First-principles data

| Formula | Space group | System | Theory | Remark | Maximum zone-center phonon frequency (no LO-TO splitting) [1/cm] |
|---|---|---|---|---|---|
| InGa4Sb3As2 | R3m, no. 160 | - | PET-OMAD-S (machine-learned potential) | without LO-TO splitting | 240 |
| intermetallic ZrCoNiZn | F-43m, no. 216 | - | MACE-MPA-0 (machine-learned potential) | without LO-TO splitting | 211 |
| SnGeSi | C2/m, no. 12 | -2.4% biaxial strain in the (100) plane | PBEsol | without LO-TO splitting | 456 |
| VPd3 | Pm-3m | +1.5% uniaxial strain along [111] | PBEsol | not the ground state; without LO-TO splitting | 228 |
| intermetallic Sr2Au3Sn | R-3m, no. 166 | - | PET-OMat-S (machine-learned potential) | without LO-TO splitting | 149 |
| CaOF | C2/m, no. 12 | - | PBEsol | without LO-TO splitting | 898 |
| intermetallic LaPtIn3 | I4mm, no. 107 | +2% biaxial strain in the (001) plane | PET-OMAD-S (machine-learned potential) | doubtful: it relaxed to a cell whose proportions differ from the given one's by over 8%; without LO-TO splitting | 190 |
| cesium copper lead fluoride (Cs2CuPbF6) | Fm-3m, no. 225 | on the lattice of Cs2AgPbF6 | r2SCAN | doubtful: the result may have an error that comes from the set-up or the analysis; without LO-TO splitting | 289 |
| MgCuZnCdSe4 | I-4, no. 82 | at 2 GPa | PET-OMAD-S (machine-learned potential) | without LO-TO splitting | 296 |
| Cs2MoOBr5 | I4mm | +1.5% biaxial strain in the (001) plane | r2SCAN | without LO-TO splitting | 980 |
| Ca2AsPS6 | R3 | +1% biaxial strain in the (0001) plane | r2SCAN+D3(BJ) | without LO-TO splitting | 569 |
| Ag2GeSiS4 | Fmm2, no. 42 | - | r2SCAN | without LO-TO splitting | 523 |